Q: What does RPBE on r²SCAN geometries give for dissolved Mn in ZrB2 (space group P6/mmm) (rich limits set by the pure elements or spontaneous vacancies, ignoring other compounds) (remark: the same calculation in r2SCAN missed its lab check; may not be converged with the cell's size; this route is in doubt)?
A: The equilibrium activation energy for diffusion by the Zr vacancy mechanism, relative to its most stable site (Zr-rich limit) is 9.82 eV and the B-rich equilibrium activation enthalpy of diffusion via V_Zr, with its most stable site as the zero of energy is 6.83 eV.